DFT results

compound, symmetry, case, functional, remark, surface energy γ [J/m²], expt.
Cu3Sn2Si3P6 (110) surface, I-43m, -, DFT (r2SCAN), may be polar, 0.83, -
perovskite calcium ruthenium trioxide (010) surface, -, -, DFT (r2SCAN), -, 1.41, -
Sb2O(SO4)2, C2/c, (10-2) surface, DFT (r2SCAN), -, 0.23, -
In3BrCl3, Pm-3m, (310) surface, r2SCAN+rVV10, -, 0.04, -
NbNOF6 (12-32) surface, R3, -, r2SCAN+rVV10, perhaps lowered by a distortion, 0.14, -
Ni4O5 (301) surface, I4/m, -, DFT (r2SCAN), -, 1.04, -
Ag2MgTe2, R-3m, (10-14) surface, r2SCAN+rVV10, -, 0.52, -
Na7Ca2Pd (110) surface, P4/nmm, -, DFT (r2SCAN), -, 0.33, -
AgSi2As3 (110) surface, Cmc21, -, DFT (r2SCAN), -, 0.50, -
Li5Cu2Si2 (10-10) surface, P-3m1, -, DFT (r2SCAN), -, 0.60, -
ScTiH4 (0001) surface, R-3m, -, r2SCAN+rVV10, -, 1.38, -
LaGa2AlN4, P3121, (10-10) surface, DFT (r2SCAN), -, 1.80, -
In4Bi3, P21/m, (10-3) surface, r2SCAN+rVV10, -, 0.54, -
Sr2GeI2 (001) surface, P21/m, -, r2SCAN+rVV10, -, 0.35, -
Pd3S2 (10-11) surface, R32, -, DFT (r2SCAN), -, 0.61, -
Si2S (11-23) surface, P63/mmc, -, r2SCAN+rVV10, perhaps lowered by a distortion, 0.49, -
NbO2, I41/a, (100) surface, r2SCAN+rVV10, -, 1.50, -
YI2, I4/mmm, (101) surface, r2SCAN+rVV10, -, 0.28, -
Ti4SiC3 MAX phase (10-10) surface, -, -, DFT (r2SCAN), -, 2.10, -
orthorhombic CaVO3, Pnma, (100) surface, DFT (r2SCAN), -, 1.06, -
Na6BP(PO4)2 (010) surface, Imm2, -, r2SCAN+rVV10, -, 0.14, -
OsB4 (osmium tetraboride), P42/nmc, (110) face, DFT (r2SCAN), -, 2.63, -
YNi2InO7, Imma, "(011) surface, no spin", r2SCAN+U, may be polar, 1.45, -
c-silicon (110) surface, -, -, DFT (r2SCAN), -, 1.73, "surface energy = 1.81 J/m² (single crystal, (110) face, double cantilever beam)"